PBEsol run on Rb4Cd4O2Se3S (P1) finished: electron effective mass = 0.20 m_e
SCAN run on Sr2Ca3Bi2O2 (P-4m2) finished: electron effective mass = 0.17 m_e
r2SCAN run on SrMg5TeSe5 (P1) finished: electron effective mass = 0.37 m_e
r2SCAN run on RbKGe2H6 (Pm) finished: electron effective mass = 0.62 m_e
r2SCAN run on HfSnS3Se (Imm2) finished: electron effective mass = 0.26 m_e
HSE06 run on Cs2SnCl4I2 (I4/mmm) finished: electron effective mass = 0.48 m_e
r2SCAN run on calcium pyrovanadate (C2/m) (remark: doubtful) finished: electron effective mass = 2.08 m_e
r2SCAN run on ZnCd5B2P2O14 (P1) finished: electron effective mass = 0.42 m_e
optB88-vdW run on CdMg3S3Se (Amm2) finished: electron effective mass = 0.20 m_e
PBEsol run on Cu4AlGa3Te8 (C2) finished: electron effective mass = 0.05 m_e
N12-SX run on PtSbAs (P2_13) finished: electron effective mass = 0.13 m_e
PBEsol run on Cs2Rb2Na4Se3S (I4mm) finished: electron effective mass = 0.24 m_e
r2SCAN run on TaNb3S10 (P1) finished: electron effective mass = 0.27 m_e
rev-vdW-DF2 run on InGa2S2Se (Cm) finished: electron effective mass = 0.25 m_e
r2SCAN run on LiNbSO (C2/m) (remark: doubtful: the cells may differ in a second way, such as a distortion that only some of them made, so their differences needn't come from the stated change) finished: electron effective mass = 0.88 m_e
PBEsol+SOC run on KTlCl2 (Fm-3m) finished: electron effective mass = 0.56 m_e
WC run on Cu2Zn3HgB2Se8 (C2) finished: electron effective mass = 0.08 m_e
GLLB-SC run on Ga2SnI6 (R3), sheet, 2 layers (remark: doubtful) finished: electron effective mass = 0.50 m_e
LAK run on Rb2TeBr3ClI2 (Cm) (remark: doubtful) finished: electron effective mass = 0.53 m_e
r2SCAN+D3(BJ)-ATM run on Ga2Ti2O7 (P2_1/c) (remark: doubtful) finished: electron effective mass = 3.07 m_e
PBEsol run on MnZnF4 (P2_1/c) (remark: not the ground state) finished: electron effective mass = 0.47 m_e
r2SCAN run on GaAl3AsPSb2 (Cm) (remark: doubtful) finished: electron effective mass = 0.16 m_e
PBEsol+D3 run on Ca2OCl2 (P-3m1) finished: electron effective mass = 0.76 m_e
OFR2 run on Al5P3Sb2 (Imm2) finished: electron effective mass = 0.35 m_e